DFT results

Y2NBr2 (P-3m1); r²SCAN; second-highest principal plasma energy divided by the highest: 1; flat-surface absorptance averaged over the solar spectrum: 69 %; T_vis (daylight, 200 nm thick film): 18 %; localized surface plasmon resonance quality factor −ε1/ε2 at 555 nm: 0.00; R(555 nm): 13 %; polarised reflectance contrast ΔR at 555 nm: 19 points